Within r2SCAN+rVV10, Zn+Sn co-substituted rocksalt AlN (cation-site fractions: 4.17% Zn, 4.17% Sn) (cell and ions relaxed to zero stress, single Al44Zn2Sn2N48 SQS cell) is found to have an effective coordination number of Al of 5.9, a mean bond length of Al of 2.027 Å, an effective coordination number of Sn of 6.0, a mean bond length of Sn of 2.110 Å, an effective coordination number of Zn of 5.9 and a mean bond length of Zn of 2.134 Å.

layered hexagonal (held flat) Al0.75Sc0.25N with Ca on 8.33% of the cation sites and Ti on 8.33% of the cation sites (stress-free, one quasi-random Al28Sc12Ti4Ca4N48 cell) was studied in r2SCAN+rVV10, where its effective coordination number of Al equals 4.4, its mean bond length of Al equals 1.978 Å, its effective coordination number of Ti equals 4.6, its mean bond length of Ti equals 1.996 Å, its effective coordination number of Sc equals 4.8 and its mean bond length of Sc equals 2.120 Å.

orthorhombic antipolar ZrO2 (space group No. 61, Pbca) containing aluminum on 6.25% and tantalum on 6.25% of its cation sites (epitaxially strained to the (001) plane of the polar phase at -2% biaxial strain, in its own lowest-energy orientation, single Zr28Al2Ta2O64 SQS) was studied in r2SCAN+rVV10, where its effective coordination number of Al equals 4.9, its mean bond length of Al equals 1.931 Å, its effective coordination number of Zr equals 6.7, its mean bond length of Zr equals 2.147 Å, its effective coordination number of Ta equals 6.6 and its mean bond length of Ta equals 2.046 Å.

Within r2SCAN+rVV10, layered hexagonal (held flat) Al0.75Sc0.25N with O on 6.25% of the anion sites and compensating vacancies on 2.08% of the cation sites (clamped to the wurtzite phase's (0001) plane at +2% biaxial strain, one quasi-random Al35Sc12N45O3 cell) is found to have an effective coordination number of Al of 4.0, a mean bond length of Al of 1.896 Å, an effective coordination number of Sc of 4.6, a mean bond length of Sc of 2.062 Å, an effective coordination number of N of 4.0 and a mean bond length of N of 1.932 Å.

Within r2SCAN+rVV10, anatase TiO2 with 1 Al for Ti and 1 V for Ti in 16 formula units (lowest arrangement found, stress-free, space group Pm) (remark: not checked against measurements) is found to have an effective coordination number of Al of 5.9, a largest displacement of Al from its ideal site of 0.04 Å, a mean bond length of V of 1.853 Å, a shortest bond of V of 1.738 Å, an effective coordination number of V of 5.6 and a largest displacement of V from its ideal site of 0.15 Å.

Within r2SCAN+rVV10, In/Lu co-doped zinc-blende AlN (4.17% In and 4.17% Lu, as fractions of cation sites) (cell and ions relaxed to zero stress, single Al44In2Lu2N48 SQS cell) is found to have an effective coordination number of Al of 4.0, a mean bond length of Al of 1.897 Å, an effective coordination number of Lu of 4.0, a mean bond length of Lu of 2.132 Å, an effective coordination number of In of 4.0 and a mean bond length of In of 2.110 Å.

Within r2SCAN+rVV10, planar-constrained hexagonal h-AlN with 16.7% of the cations replaced by Mg and 16.7% by Ti (wz (0001) in-plane lattice, ε_∥ = +1%, 1 SQS, Al32Mg8Ti8N48) is found to have an effective coordination number of Al of 3.8, a mean bond length of Al of 1.869 Å, an effective coordination number of Mg of 4.3, a mean bond length of Mg of 2.005 Å, an effective coordination number of Ti of 4.2 and a mean bond length of Ti of 1.921 Å.

Within r2SCAN+rVV10, layered hexagonal (held flat) Al0.75Sc0.25N with Mg on 4.17% of the cation sites and Zr on 4.17% of the cation sites (stress-free, one quasi-random Al32Sc12Zr2Mg2N48 cell) is found to have an effective coordination number of Al of 4.5, a mean bond length of Al of 1.971 Å, an effective coordination number of Zr of 4.8, a mean bond length of Zr of 2.091 Å, an effective coordination number of Sc of 4.9 and a mean bond length of Sc of 2.110 Å.